DFT results

| formula | system | method | remark | result |
|---|---|---|---|---|
| α-cristobalite SiO$_2$(101) surface with 4.9 single silanol groups per nm² | band of the skeletal bend at B bonded to two Cl and O (one mode per cell) at the reacting site after the step O-H* + BCl3 → O-BCl2* + HCl, 1.6 nm² cell | DFT-PBEsol | not checked against measurements; the product may have lower forms; less sure, as it couples to atoms that were held; rough, from few k-points | in-plane IR intensity per cell (x + y) 13 km/mol |
| clean Ru(0001) | band of the antisymmetric W-F stretch of F bonded to Ru and W (one mode per cell) at the reacting site before the step WF4* → WF3* + F* (earlier: WF6 dissociates at its bond to F, then the fragment gives F to the face), 1.0 nm² cell | DFT-PBEsol | not checked against measurements | IR intensity per cell with the field normal to the surface 0.1 km/mol |